Calculated properties

In3O in P-3m1 | DFT-r2SCAN | shear modulus of elasticity 14 GPa | modulus of elasticity in tension 40 GPa
PdCaO2 in No. 123 | r2SCAN+rVV10 | shear modulus of elasticity 60 GPa | modulus of elasticity in tension 156 GPa
Cu3GeTa2NbO11 in No. 15 | r2SCAN+U | shear modulus of elasticity 96 GPa | modulus of elasticity in tension 253 GPa
Ga6CdAs4Se4 in No. 216 | r2SCAN+rVV10 | shear modulus of elasticity 31 GPa | modulus of elasticity in tension 79 GPa
NdSr3O4 in No. 13 | r2SCAN+rVV10 | shear modulus of elasticity 67 GPa | modulus of elasticity in tension 166 GPa
LaAgO2 in P63/mmc | DFT-r2SCAN | shear modulus of elasticity 23 GPa | modulus of elasticity in tension 64 GPa
Cd3Mg in No. 221 | DFT-r2SCAN | shear modulus of elasticity 13 GPa | modulus of elasticity in tension 36 GPa [measured: Cd3Mg (P63/mmc): shear modulus = 11 GPa (Voigt average from measured stiffnesses)]
CdKAs in No. 194 | r2SCAN+rVV10 | shear modulus of elasticity 21 GPa | modulus of elasticity in tension 52 GPa
Al2GeSe in No. 26 | r2SCAN+rVV10 | shear modulus of elasticity 35 GPa | modulus of elasticity in tension 88 GPa
Nd7Mn9O28 in Pm | r2SCAN+U | shear modulus of elasticity 102 GPa | modulus of elasticity in tension 258 GPa
Ti5N2 in No. 15 | DFT-r2SCAN | shear modulus of elasticity 97 GPa | modulus of elasticity in tension 247 GPa
Fe2TiO5 in Cmcm | r2SCAN+U | shear modulus of elasticity 73 GPa | modulus of elasticity in tension 193 GPa